First-principles data

Calculations on the CaCd$_2$As$_2$(0001)/Cs$_2$TeBr$_6$(111) heterointerface with r²SCAN+rVV10 with HSE06 band edges yield a hole barrier from the film into the substrate of 2.41 eV and an electron barrier from the substrate into the film of 0.875 eV. With r²SCAN+rVV10 with HSE06 band edges, we obtain for the SrY$_2$O$_4$(001)/SiO$_2$(001) (P4$_1$2$_1$2) heterointerface, coincidence cell 2 a hole barrier from the film into the substrate of 1.18 eV and an electron barrier from the substrate into the film of -1.07 eV. Calculations on the Sr$_2$Ta$_2$O$_7$(010)/CuInS$_2$(110) heterointerface with r²SCAN+rVV10 with HSE06 band edges yield a hole barrier from the film into the substrate of -2.75 eV and an electron barrier from the substrate into the film of 0.416 eV. With r²SCAN+rVV10 with HSE06 band edges, we obtain for the cubic LaAlO$_3$(110)/InGaSb$_2$(100) [zincblende (110)] heterointerface a hole barrier from the film into the substrate of -3.33 eV and an electron barrier from the substrate into the film of 1.43 eV. With r²SCAN+rVV10 with HSE06 band edges, we obtain for the WSe$_2$(0001)/hexagonal CdSe(0001)A heterointerface a hole barrier from the film into the substrate of 0.353 eV and an electron barrier from the substrate into the film of 0.311 eV. Calculations on the Ba$_3$As$_2$O$_8$(0001)/Bi$_2$Te$_3$(0001) heterointerface with r²SCAN+rVV10 with HSE06 band edges yield a hole barrier from the film into the substrate of -0.839 eV and an electron barrier from the substrate into the film of 5.17 eV. With r²SCAN+rVV10 with HSE06 band edges, we obtain for the cubic GeTe(100)/Ge(110) heterointerface, coincidence cell 3 a hole barrier from the film into the substrate of -0.139 eV and an electron barrier from the substrate into the film of -0.528 eV. Calculations on Pnna BiNbO4(100) on Pnma SrCaGe(101) with r²SCAN+rVV10 with HSE06 band edges yield a hole barrier from the film into the substrate of -3.00 eV and an electron barrier from the substrate into the film of 0.286 eV. With r²SCAN+rVV10 with HSE06 band edges, we obtain for Fd-3m C(110) on P2/c ScNbO4(110), fit 3 a hole barrier from the film into the substrate of 2.23 eV and an electron barrier from the substrate into the film of 2.39 eV. With r²SCAN+rVV10 with HSE06 band edges, we obtain for the RbSmSe$_2$(10$\bar{1}$4)/tetragonal BaTiO$_3$(100) heterointerface (remark: 4f levels left out) a hole barrier from the film into the substrate of 2.29 eV and an electron barrier from the substrate into the film of 1.52 eV. With r²SCAN+rVV10 with HSE06 band edges, we obtain for the SiC$_2$N$_4$(100)/RbLuS$_2$(0001) heterointerface a hole barrier from the film into the substrate of -3.34 eV and an electron barrier from the substrate into the film of -1.01 eV. Calculations on the BeTe(110)/AlGaN$_2$(100) [wurtzite (11-20)] heterointerface with r²SCAN+rVV10 with HSE06 band edges yield a hole barrier from the film into the substrate of 1.73 eV and an electron barrier from the substrate into the film of -0.279 eV.